Formula	Symmetry	Case	Method	Remark	Result
hydroxylated α-cristobalite SiO2(101) (single silanols, 4.9 OH/nm²)	-	O atom (in CHCoO2; bonded to C and Co; one of 2 alike) of the adsorbed product of the step O-Co(C5H5)* + HCOOH → O-Co(O2CH)* + CpH (earlier: CoCp2 binds at O-H and loses Cp as CpH), 0.61 nm⁻² coverage	r²SCAN on r²SCAN+rVV10 geometries	the product may have lower forms	Bader charge of O (ground state) -1.20 e; Bader charge of O (with the core hole, counting its charge) -0.68 e; adsorbate's gain of Bader electrons with the core hole (which overstates the charge transfer) 0.20; range of the initial-state O 1s shifts over the like atoms (highest less lowest) 0.10 eV
amorphous Ga-Zn oxide (Ga:Zn = 5:1)	-	O atom (bonded to 3 Ga; 3.24 Å from the defect) at interstitial H (charge -1; as a hydroxyl; nearest metals Zn at 2.3 Å, Ga at 2.3 Å, Ga at 2.4 Å, Ga at 2.7 Å and Ga at 3.0 Å)	r2SCAN	such values missed their lab check; a learned potential made the glass; metals trap two of the electrons; includes a lasting rearrangement of the glass	quadrupole coupling C_Q of ¹⁷O 4.18 MHz; field-gradient asymmetry η 0.53
low-density a-InGaZnO4 (ρ = 4.75 g/cm³)	-	Zn atom (bonded to 5 O; to 4 O without the defect; 3.53 Å from the defect) at an O vacancy with one H 4.1 Å away (charge +1; as H on metal; the missing O was bonded to 2 Ga and 1 Zn; the metals nearest to the vacant site are Zn at 2.0 Å, Ga at 2.5 Å, Ga at 3.3 Å, In at 3.6 Å and In at 3.7 Å)	LAK on r²SCAN geometries	such values missed their lab check; a learned potential made the glass; includes a lasting rearrangement of the glass	quadrupole coupling C_Q of ⁶⁷Zn 18.7 MHz
wurtzite AlN	P63mc	Ca on Al's site next to Ti on Al's site, charge +1, spin 1/2, about C1 symmetry, nucleus: Ca with 5 N at 2.16 to 2.84 Å, part of the defect, 2.21 Å from the atom with the most spin	DD-PBE0 on HSE06 geometries	the isotropic part lacks core polarization	isotropic ⁴³Ca hyperfine coupling a -17.1 MHz; axial ⁴³Ca hyperfine coupling b (A∥ = a + 2b) -8.58 MHz
initially bare Ru(10-10), then modified (added O: 17.4 per nm²)	-	recoil ejection of O from the surface, kick along the outward normal to the O atom, which has 2 O-Ru bonds to the surface and is outermost, 0.92 nm² cell at 0 K, one trajectory after a recoil of 6.749 eV	r²SCAN molecular dynamics	-	kinetic energy of the O along the normal (at 6.14 fs) 5.58 eV; kinetic energy of the O along the normal (at 13.39 fs) 3.44 eV; kinetic energy of the O along the normal (at 22.59 fs) 2.01 eV; kinetic energy of the O along the normal (at 34.46 fs) 1.04 eV; kinetic energy of the O along the normal (at 49.48 fs) 0.55 eV; kinetic energy of the O along the normal (at 72.99 fs) 0.28 eV
amorphous Ga-Zn oxide (Ga:Zn = 1:2)	-	O atom (neighbours Ga at 1.96 Å (which has 4 O), Zn at 2.02 Å (4 O), Ga at 2.07 Å (4 O), Zn at 2.10 Å (4 O); 2.48 Å from the defect) at an O vacancy (charge +2; the missing O was bonded to 1 Ga and 3 Zn; nearest metals Ga at 2.1 Å, Zn at 2.3 Å, Zn at 2.4 Å, Zn at 2.5 Å and Zn at 3.2 Å)	LAK on r²SCAN geometries	such values missed their lab check; a learned potential made the glass	quadrupole coupling C_Q of ¹⁷O -3.59 MHz; field-gradient asymmetry η 0.24
second transition state for hydrolysis of the Si–N bond in the SiCN cluster model Si(NH2)3-N(CH3)SiH3 in water	-	3 further explicit waters, in pure water, associative path; at this point: H transfer	ωB97M-V/SMD//B3LYP-D4	-	Si-N Wiberg bond order (bond to the leaving group) 0.69; intrinsic atomic orbital charge on the leaving N -1.02 e
Ti3AlC(001)/m-HfO2(001)/Ti3AlC(001) stack	-	Hf atom (bonded to 4 O at 1.96 to 2.34 Å, 1 Al at 3.05 Å and 1 La at 3.33 Å; bonded to the added La; 2.8 Å into the monoclinic HfO2(001) from the electrode's outer plane) at La on Ti's site (0.5 Å outside the electrode's outer plane) in a stack	PBEsol ΔSCF on r²SCAN geometries	atoms' shifts narrowly missed their lab check; one small model of the interface; atoms move off their sites; the stack's own moments are left out; a final state screened by an electron from the metal, up to 1 eV under the poorly screened one; the oxide's binding energies are probably too high	difference of the Hf 4f binding energy from that of gaseous HfF4 (the solid's counted from the Fermi level, and the gas's from the vacuum level) -8.98 eV
individual Ti atom on the (110) surface of Ir	-	-	transition-state theory on r²SCAN+rVV10 with PBEsol's prefactor	this method missed its lab check on barriers; the program warned about an electronic state; the slab's magnetism may be an artefact	rate per path of hopping in the easiest direction (25 °C) 140000 s⁻¹; rate per path of hopping in the easiest direction (100 °C) 3.9e+06 s⁻¹; rate per path of hopping in the easiest direction (250 °C) 1.7e+08 s⁻¹; rate per path of hopping in the easiest direction (400 °C) 1.4e+09 s⁻¹
reaction SiH3CH3* → CH3* + SiH3* on Ru/Si-terminated CsCl-type RuSi(110) precovered with 8.2 CH3 per nm²	-	surface cell area 0.97 nm²	harmonic transition-state theory on RPBE//rev-vdW-DF2	the surface itself rearranges; the layer rearranges into a higher form than its reference, and a lower one may exist; the saddle has no imaginary mode on a rigid slab; the saddle is mainly another motion than the bond's breaking	log10 of the backward rate constant in s⁻¹ (300 °C, per site at unit coverages) 3.8
adsorbate-free Co (0001) facet	-	surface Co atom (bonded to 9 Co, and to 3 C of the adsorbate; level with the adsorbate-free surface's top heavy atom) beside intact adsorbed Mo(C6H6)2, 1.19 nm⁻² coverage	RPBE ΔSCF on r²SCAN+rVV10 geometries	its lab check passed, but had no case like this; partly dissociated, with a bond stretched by over 18%; its calibration, in a metal, may not carry over; about the mean of a spin-split line	core-level Co 2p3/2 binding energy (from the Fermi level, calibrated to one measured line) 778.29 eV
fluorite CaF2	-	interstitial H (H_{i}), -1 charge state, m-3m point symmetry	PBEsol at r²SCAN's lattice	-	mean distance from H to 8 F neighbours (for the defect's H) 2.498 Å
Si-O bond of Si(OH)2-O in the Si(OH)2O(SiH2O)3 ring broken by aqueous HF, as a cluster model of SiO2	-	plus 3 explicit H2O, etchant conc. 1 M, proceeding associatively	LC-ωPBE-D3(BJ)/SMD//B3LYP-D4	this method missed its lab check; the change with temperature is unreliable	log10 of the Eyring rate per bond in s⁻¹ (80 °C, 1 mol/L of etchant) 2.4
gaseous SeCl(NHtBu)	-	name: (tert-butylamido)chloroselenium	ωB97M-V//ωB97X-D3(BJ)	the ion is at best metastable	change in the cation's energy on relaxing from the neutral's geometry -0.56 eV
amorphous Si2N2O surface with 1.7 NH2/nm², 3.4 OH/nm² and 3.4 NH/nm²	-	etch step (*N)(*O)2Si(NH2) + H2O(g) → (*N)(*O)Si(NH2)(OH) + *OH (H2O breaking the Si-O back bond), attack on the 1.63 Å bond of the Si with pre-reaction bonds to O (1.63, 1.64 Å) and N (1.71, 1.72 Å), in a cell of 1.18 nm²	rev-vdW-DF2//r²SCAN+rVV10	not checked against measurements; one patch of a glass that a learned potential made; one site of one small amorphous model; the surface is metastable, as it has a lower form	adsorption energy before reaction (negative if bound) -0.85 eV; reaction energy (from the separated reactants to the product, at the best site found) -0.13 eV
gas-phase dissociative ionization e⁻ + PMe2(tBu) → PMe2⁺ + tBu + 2 e⁻	-	-	B2GP-PLYP-D3(BJ)//ωB97X-D3(BJ)	not checked against measurements	thermochemical threshold energy at 0 K 10.65 eV
O vacancy with added 2 H near the interface of Hf0.5Zr0.5O2/SiO2 on Si(001)	-	0.1 Å into the amorphous SiO2 from interface 2, the first interface of SiO2 with Hf0.5Zr0.5O2	r2SCAN	one site in one model; not checked against measurements	binding energy (positive if bound) relative to 2 separate atoms of interstitial H 2.1 Å into the amorphous SiO2 (Fermi level at the VBM of Si) 0.97 eV; binding energy (positive if bound) relative to 2 separate atoms of interstitial H 2.1 Å into the amorphous SiO2 (Fermi level at mid-gap of Si) 0.91 eV; binding energy (positive if bound) relative to 2 separate atoms of interstitial H 2.1 Å into the amorphous SiO2 (Fermi level at the CBM of Si) 0.80 eV
tetragonal (P42/nmc) ZrO2 with Mg on 3.12% of the cation sites, compensating vacancies on 1.56% of the O sites and uncompensated vacancies on 3.12% of the O sites	-	stress-free, one quasi-random Zr31MgO61 cell	r2SCAN	not checked against measurements	shortest edge of the pseudocubic cell 5.086 Å; middle edge of the pseudocubic cell 5.086 Å; longest edge of the pseudocubic cell 5.201 Å
β-N4Si3	-	Ir on the Si site (Ir_{Si}), charge 0, spin 1/2, about Cs symmetry, nucleus: Ir with 5 N at 1.86 to 2.49 Å, part of the defect and with the most spin	HSE06	transition-metal guests' couplings missed their lab check; the orbital term is left out, and may be large; the isotropic part lacks core polarization; in a test radical the isotropic part was over 25% off the all-electron value	axial ¹⁹³Ir hyperfine coupling b (A∥ = a + 2b) 21.0 MHz
Zn2SnO4 (P4122) with 3.12% H substitution for O (1.5×10²¹ cm⁻³)	-	ordered neutral dopants, site coordinated by 3 Zn + 1 Sn, undoped-host r2SCAN lattice, point symmetry 1, no SOC	LAK on r²SCAN geometries	not checked against measurements	band velocity relative to the undoped band's (corrected for the array's band folding, at the Fermi surface) 0.83; spectral weight kept by the unfolded band (at the Fermi surface) 79 %; share of the band on H (at the Fermi surface) 1.0 %; share of the band on the replaced atom before doping (at the Fermi surface) 1.6 %
O4SiZr	I41/amd	P on the Si site (P_{Si}), charge -2, spin 1/2, about C1 symmetry, nucleus: O with 2 Zr at 1.92 to 2.02 Å, 2.67 Å from the atom with the most spin	r²SCAN on HSE06 geometries	this charge is never the stable one	quadrupole coupling eQVzz/h of ¹⁷O 1.31 MHz; net spin on the atom (in its Voronoi cell) 0.027 electrons
cubic O3Y2	Ia-3	Hf-Ca pair (Hf_{Y}–Ca_{Y}), charge +1, spin 1/2, on the Y site with 6 O at a mean 2.28 Å and the Y site with 6 O at a mean 2.28 Å, about C1 symmetry, nucleus: Ca with 6 O at 2.34 to 2.51 Å, part of the defect, 2.51 Å from the atom with the most spin	DD-PBE0 on HSE06 geometries	-	quadrupole coupling eQVzz/h of ⁴³Ca -5.21 MHz; net spin on the atom (in its Voronoi cell) 0.000 electrons
ZnSe (F-43m) with a substitutional arsenic concentration of 1.4×10²¹ cm⁻³ (6.25% of the selenium sublattice)	-	periodically doped with neutral impurities, r2SCAN cell parameters from before doping, excluding SOC	TASK on r²SCAN geometries	the same calculation in HSE06 missed its lab check	theoretical change in the band gap on doping (between the host-like band edges) -0.172 eV
reaction Rh(acac)(cod)* → Rh(acac)* + cod* on Rh(111) precovered with 10.2 H per nm²	-	1.57 nm² cell, acac: acetylacetonate, cod: 1,5-cyclooctadiene	harmonic transition-state theory on RPBE//rev-vdW-DF2	only an estimate, as no saddle converged; may be too fast, as any rise to the separated fragments isn't counted	log10 of the reaction probability per collision from the gas (300 °C, if the layer doesn't block it) -24.5